Computed values

Cu2ZnGeTe4 (space group I-42m) (+1% biaxial strain in the (100) plane) was studied in r²SCAN, where its energy relative to the unstrained cell equals 1.157 meV/atom and its mean in-plane stress, positive in tension equals 0.712 GPa.
hexagonal Cd2SSe (space group P-6m2) (-1.2% isotropic strain within the (0001) plane) was studied in PBEsol+D3(BJ), where its energy relative to the unstrained cell equals 2.384 meV/atom and its mean in-plane stress, positive in tension equals -1.550 GPa.
orthorhombic InGaTe2 (space group I222) (-2% isotropic strain within the (010) plane) was studied in PBE, where its energy relative to the unstrained cell equals 3.608 meV/atom and its mean in-plane stress, positive in tension equals -0.926 GPa.
Within GFN1-xTB (tight binding), trigonal Ge7Si (space group P3m1) (uniaxial strain ∥ [11-20]: -2.25%, transverse dimensions constant) is found to have an energy relative to the unstrained cell of 4.607 meV/atom and a uniaxial stress, positive in tension of -2.847 GPa.
trigonal Sn3Ge3Si2 (space group P3m1) (+1% isotropic strain within the (11-20) plane) was studied in GFN1-xTB (tight binding), where its energy relative to the unstrained cell equals 1.799 meV/atom and its mean in-plane stress, positive in tension equals 1.063 GPa.
A sheet of tungsten(IV) selenide (WSe2) (in-plane uniaxial ε = +1.5%, ⊥ shortest lattice translation) was studied in PET-OMAD-S (machine-learned potential), where its energy relative to the unstrained cell equals 2.562 meV/atom and its uniaxial stress, positive in tension equals 1.677 N/m.
trigonal In2AsP (space group P3m1) (+2% (0001) biaxial strain, out-of-plane dimension fixed) was studied in GFN1-xTB (tight binding), where its energy relative to the unstrained cell equals 8.670 meV/atom and its mean in-plane stress, positive in tension equals 2.453 GPa.
monoclinic Ta3NbO10 (space group Cm) (+1.5% (100) biaxial strain, out-of-plane dimension fixed) was studied in PET-OMat-S (machine-learned potential), where its energy relative to the unstrained cell equals 10.19 meV/atom and its mean in-plane stress, positive in tension equals 7.393 GPa.
tetragonal LaLuAl2O6 (space group I-42m) (+3% (001) biaxial strain, out-of-plane dimension fixed) was studied in MACE-MPA-0 (machine-learned potential), where its energy relative to the unstrained cell equals 22.40 meV/atom and its mean in-plane stress, positive in tension equals 10.45 GPa.
rhombohedral K2ClBr (space group R-3m) (-2% isotropic strain within the (0001) plane) was studied in r2SCAN+rVV10, where its energy relative to the unstrained cell equals 2.299 meV/atom and its mean in-plane stress, positive in tension equals -0.522 GPa.
monoclinic GeSi3 (space group P2/m) (+2.4% (001) biaxial strain, out-of-plane dimension fixed) was studied in r²SCAN, where its energy relative to the unstrained cell equals 16.19 meV/atom and its mean in-plane stress, positive in tension equals 5.044 GPa.
monoclinic hafnium zirconate (HfZrO4) (space group Pc) (-2% isotropic strain within the (100) plane) was studied in PBEsol, where its energy relative to the unstrained cell equals 10.82 meV/atom and its mean in-plane stress, positive in tension equals -7.433 GPa.
rhombohedral Ba3SrSi8 (space group R32) (+0.8% isotropic strain within the (11-20) plane) was studied in PET-OMat-S (machine-learned potential), where its energy relative to the unstrained cell equals 0.936 meV/atom and its mean in-plane stress, positive in tension equals 0.751 GPa.
rhombohedral sodium bismuth disulfide (NaBiS2) (space group R-3m) (-1.6% isotropic strain within the (0001) plane) was studied in PET-MAD-S 1.6 (machine-learned potential), where its energy relative to the unstrained cell equals 3.752 meV/atom and its mean in-plane stress, positive in tension equals -1.589 GPa.
PbCdSeTe (space group R3m) (-1.5% uniaxial strain along [11-20]) was studied in SevenNet-0 (machine-learned potential), where its energy relative to the unstrained cell equals 0.708 meV/atom and its uniaxial stress, positive in tension equals -0.527 GPa.
hexagonal CaAgGe (space group P-62m) (+0.5% isotropic strain within the (0001) plane) was studied in SevenNet-l3i5 (machine-learned potential), where its energy relative to the unstrained cell equals 0.202 meV/atom and its mean in-plane stress, positive in tension equals 0.288 GPa.